Simulation summary

compound & space group & functional & result \\
\hline
palladium aluminum silicide (PdAlSi) & F$\bar{4}$3m, No. 216 & r2SCAN & ρ$_{calc}$ 5.54 g cm⁻³; energy relative to competing phases 113 meV atom⁻¹; energy of cohesion 4.62 eV/atom; total density of states (TDOS) at E$_F$ 0.32 per eV per atom \\
barium bismuth iodide (Ba$_2$BiI) & R$\bar{3}$m, No. 166 & r²SCAN+rVV10 & volume 46 Å3/atom \\
Ru-Ga-Al compound Ru$_2$Ga$_2$Al & I4/mmm, No. 139 & r2SCAN & ΔE$_f$ -0.5 eV/atom \\
Y-Mg-Cd compound Y$_2$MgCd$_2$ & I4/mmm, No. 139 & PBE & ρ$_{calc}$ 5.53 g cm⁻³; energy relative to competing phases 83 meV atom⁻¹; energy of cohesion 2.50 eV/atom; total density of states (TDOS) at E$_F$ 0.39 per eV per atom \\